Simulation summary

| Formula | Symmetry | System | Functional | Result | expt. |
|---|---|---|---|---|---|
| Ba2NbAs3 | Pnma | NSP calculation | r²SCAN+rVV10 | ρ 5.26 g cm⁻³; E_coh 4.52 eV per atom | - |
| Y2CoSiI2 | R3m | - | r2SCAN | ρ 5.15 g cm⁻³; formation energy ΔE_cp relative to the most competing phases -6 meV atom⁻¹; E_coh 4.50 eV per atom; density of states at the Fermi level 0.36 per eV per atom | - |
| YbNiP | P63/mmc | - | r2SCAN | ρ 8.69 g cm⁻³; formation energy ΔE_cp relative to the most competing phases -80 meV atom⁻¹; E_coh 4.53 eV per atom; density of states at the Fermi level 1.42 per eV per atom | - |
| YCo4B4 | P42/nmc | - | r2SCAN | ρ 7.07 g cm⁻³; formation energy ΔE_cp relative to the most competing phases 17 meV atom⁻¹; density of states at the Fermi level 0.38 per eV per atom | - |
| Ag4TeO5 | C2/c | - | r2SCAN | ρ 7.75 g cm⁻³; formation energy ΔE_cp relative to the most competing phases 10 meV atom⁻¹; E_coh 3.34 eV per atom | - |
| Cu2GaAlTe4 | Pmn21 | - | r2SCAN | ρ 5.57 g cm⁻³; formation energy ΔE_cp relative to the most competing phases 13 meV atom⁻¹; E_coh 3.28 eV per atom | - |
| MnCoNiGa | P42/mmc | - | r2SCAN | ρ 8.52 g cm⁻³; formation energy ΔE_cp relative to the most competing phases 14 meV atom⁻¹; E_coh 4.22 eV per atom; density of states at the Fermi level 0.28 per eV per atom | - |
| Ti2Pt2AlSb | I-42d | - | r2SCAN | ρ 9.33 g cm⁻³; formation energy ΔE_cp relative to the most competing phases -79 meV atom⁻¹; E_coh 5.48 eV per atom | - |
| Zr6TaAlC8 | Fm-3m | - | r2SCAN | ρ 7.07 g cm⁻³; formation energy ΔE_cp relative to the most competing phases 152 meV atom⁻¹; E_coh 7.40 eV per atom; density of states at the Fermi level 0.10 per eV per atom | - |
| Sc7MoBr12 | R-3 | - | r²SCAN+rVV10 | ρ 4.20 g cm⁻³; formation energy ΔE_cp relative to the most competing phases 81 meV atom⁻¹; E_coh 4.20 eV per atom | - |
| AlV4O8 | R3m | - | r²SCAN+U | ρ 4.27 g cm⁻³; formation energy ΔE_cp relative to the most competing phases 120 meV atom⁻¹ | - |
| Li2BeO2 | Ibam | - | r2SCAN | ρ 2.35 g cm⁻³; formation energy ΔE_cp relative to the most competing phases 16 meV atom⁻¹; E_coh 4.90 eV per atom | - |
| Zn23Be2S24 | P1 | - | r2SCAN | ρ 4.01 g cm⁻³; formation energy ΔE_cp relative to the most competing phases 46 meV atom⁻¹; E_coh 3.23 eV per atom | - |
| AuTaO4 | Cmmm | - | r2SCAN | ρ 8.73 g cm⁻³; formation energy ΔE_cp relative to the most competing phases 129 meV atom⁻¹; E_coh 5.52 eV per atom | - |
| NaLaCo2O5 | P21/m | NSP calculation | r²SCAN+U | ρ 5.91 g cm⁻³ | - |
| alpha-AlF3 | R-3c | - | r2SCAN | ρ 3.25 g cm⁻³; E_coh 5.43 eV per atom | density 3.197 g/cm³ (293 K), cohesive energy 2067.5 kJ/mol (298 K, enthalpy of atomisation at 298.15 K) |
| Ba2Si | P-62m | - | r2SCAN | ρ 4.38 g cm⁻³; formation energy ΔE_cp relative to the most competing phases 34 meV atom⁻¹; E_coh 3.33 eV per atom; density of states at the Fermi level 0.02 per eV per atom | - |
| Zr5CuCd4 | P4/n | - | r2SCAN | ρ 7.66 g cm⁻³; formation energy ΔE_cp relative to the most competing phases 62 meV atom⁻¹; E_coh 3.76 eV per atom; density of states at the Fermi level 0.69 per eV per atom | - |
| GdGe39SbTe8Se31 | P1 | - | r2SCAN | ρ 5.27 g cm⁻³; formation energy ΔE_cp relative to the most competing phases 90 meV atom⁻¹; E_coh 3.35 eV per atom | - |
| double perovskite Sr2GdRuO6 | - | - | r2SCAN | ρ 6.30 g cm⁻³; formation energy ΔE_cp relative to the most competing phases -15 meV atom⁻¹; E_coh 5.77 eV per atom | - |
| CoPSe | Pbca | - | r²SCAN+rVV10 | ρ 6.42 g cm⁻³; formation energy ΔE_cp relative to the most competing phases 35 meV atom⁻¹; E_coh 4.22 eV per atom | density 6.39 g/cm³ (pararammelsbergite type, 298 K, X-ray density) |
| W9Tc11Zn3Si37 | P4mm | - | r2SCAN | ρ 8.34 g cm⁻³; formation energy ΔE_cp relative to the most competing phases 47 meV atom⁻¹; E_coh 5.67 eV per atom; density of states at the Fermi level 0.21 per eV per atom | - |
| RaHfN2 | P4/nmm | - | r²SCAN+rVV10 | ρ 9.70 g cm⁻³; formation energy ΔE_cp relative to the most competing phases -124 meV atom⁻¹; E_coh 6.02 eV per atom | - |
| Sr3Ir5Te13 | C2/m | - | r2SCAN | ρ 7.79 g cm⁻³; formation energy ΔE_cp relative to the most competing phases 96 meV atom⁻¹; E_coh 4.09 eV per atom; density of states at the Fermi level 0.55 per eV per atom | - |